{"compound": "Nb3W4Mo", "space_group": "No. 123", "method": "vdW-DF-C09", "density of states within about 0.2 eV of the Fermi level [states/eV per atom]": 0.494}
{"compound": "CoCu3Pt4", "space_group": "No. 123", "method": "N12", "density of states within about 0.2 eV of the Fermi level [states/eV per atom]": 0.826, "spin polarisation near the Fermi level [%]": -29.67, "largest spin moment on one atom [μB]": 1.847}
{"compound": "Sc4ZrFe5", "space_group": "No. 123", "system": "4 GPa", "method": "DFT (PBEsol)", "density of states within about 0.2 eV of the Fermi level [states/eV per atom]": 1.219, "largest spin moment on one atom [μB]": 0.923}
{"compound": "MoZn", "space_group": "No. 139", "system": "(100) biaxial strain, ε∥ = +2%, ε⊥ = 0", "method": "DFT (PBEsol)", "density of states within about 0.2 eV of the Fermi level [states/eV per atom]": 0.393, "energy relative to the unstrained cell [meV/atom]": 14.36, "mean in-plane stress, positive in tension [GPa]": 7.462}
{"compound": "Hf2SSe3", "space_group": "Fmm2", "method": "DFT (LDA)", "density of states within about 0.2 eV of the Fermi level [states/eV per atom]": 0.489}
{"compound": "BaAgGa3", "space_group": "I4mm", "system": "+3.38% shear strain between [001] and [100]", "method": "DFT (LDA)", "density of states within about 0.2 eV of the Fermi level [states/eV per atom]": 0.433}
{"compound": "Fe2NiZnN", "space_group": "P4/mmm", "method": "DFT (PBEsol)", "density of states within about 0.2 eV of the Fermi level [states/eV per atom]": 0.753, "spin polarisation near the Fermi level [%]": -21.17, "shear modulus (Hill average) [GPa]": 95.20, "Young's modulus (Hill average) [GPa]": 246.1, "elastic constant C11 [GPa]": 379.6, "elastic constant C12 [GPa]": 85.63}
{"compound": "Ba2SbGeAs", "space_group": "No. 11", "system": "cell parameters taken from Ba2SbSnAs", "method": "r2SCAN+rVV10", "remark": "doubtful", "density of states within about 0.2 eV of the Fermi level [states/eV per atom]": 0.092}
{"compound": "BaCu2Sn2", "space_group": "P4/nmm", "method": "DFT (LDA)", "remark": "doubtful", "density of states within about 0.2 eV of the Fermi level [states/eV per atom]": 0.560}
{"compound": "CoRu2Al2", "space_group": "No. 44", "method": "DFT (PBEsol)", "density of states within about 0.2 eV of the Fermi level [states/eV per atom]": 0.707}
{"compound": "CaZnSi", "space_group": "No. 187", "method": "DFT (r2SCAN)", "density of states within about 0.2 eV of the Fermi level [states/eV per atom]": 0.359, "mean Fermi velocity [10⁵ m/s]": 5.137, "shear modulus (Hill average) [GPa]": 42.78, "Young's modulus (Hill average) [GPa]": 103.7, "elastic constant C11 [GPa]": 153.8, "elastic constant C12 [GPa]": 38.77}
{"compound": "TiRhCoTl", "space_group": "No. 216", "method": "DFT (r2SCAN)", "density of states within about 0.2 eV of the Fermi level [states/eV per atom]": 0.403, "mean Fermi velocity [10⁵ m/s]": 4.225, "spin polarisation near the Fermi level [%]": 57.11, "shear modulus (Hill average) [GPa]": 53.42, "Young's modulus (Hill average) [GPa]": 144.4, "elastic constant C11 [GPa]": 206.7}